Simulation summary

C diffusion along the Σ11 (113)[1-10] symmetric tilt grain boundary in bcc Mo
functional: DFT (r2SCAN)
remark: this method missed its lab check
E_seg relative to the most stable bulk Mo site (negative = bound): -3.07 eV